Simulation summary

Task: estimate the r²SCAN result for Bi4O3(BO3)2 (P21/c).
Answer: minimum B–O interatomic distance 1.37 Å and minimum Bi–O interatomic distance 2.14 Å

Task: estimate the r²SCAN result for GaAlN2 (I-42d).
Answer: minimum Al–N interatomic distance 1.89 Å and minimum Ga–N interatomic distance 1.95 Å

Q: What does r2SCAN+U give for double perovskite In2MnNiO6?
A: The minimum Mn–O interatomic distance is 1.89 Å, the minimum Ni–O interatomic distance is 2.02 Å and the minimum In–O interatomic distance is 2.14 Å.

Task: estimate the r²SCAN result for V3Ga2MgO8 (C2/m, no. 12).
Answer: minimum Ga–O interatomic distance 1.85 Å, minimum Mg–O interatomic distance 2.04 Å and minimum V–O interatomic distance 2.04 Å

Task: estimate the r²SCAN result for CaAlO4B (Ccc2, no. 37).
Answer: minimum B–O interatomic distance 1.36 Å, minimum Al–O interatomic distance 1.73 Å and minimum Ca–O interatomic distance 2.33 Å

Task: estimate the r2SCAN+rVV10 result for SbOF3 (P-1, no. 2).
Answer: minimum Sb–F interatomic distance 1.86 Å and minimum Sb–O interatomic distance 1.90 Å

Q: What does r²SCAN give for Pd7Se4 (P21212, no. 18)?
A: The minimum Pd–Se interatomic distance is 2.41 Å.

Q: What does r2SCAN+rVV10 give for Nb2Te (P4/nmm, no. 129)?
A: The minimum Nb–Te interatomic distance is 2.85 Å and the NN Nb–Nb separation is 2.88 Å.

Task: estimate the r²SCAN result for FeB-type CuEu.
Answer: NN Cu–Cu separation 2.49 Å and minimum Eu–Cu interatomic distance 3.04 Å

Q: What does r²SCAN give for BeZn3S4 (I-42m, no. 121)?
A: The minimum Be–S interatomic distance is 2.13 Å and the minimum Zn–S interatomic distance is 2.32 Å.

Q: What does r2SCAN+rVV10 give for PdCa2Si (R3m, no. 160)?
A: The minimum Pd–Si interatomic distance is 2.42 Å, the minimum Ca–Pd interatomic distance is 3.07 Å and the minimum Ca–Si interatomic distance is 3.07 Å.

Q: What does r²SCAN give for WMoO6 (Amm2)?
A: The minimum Mo–O interatomic distance is 1.73 Å and the minimum W–O interatomic distance is 1.76 Å.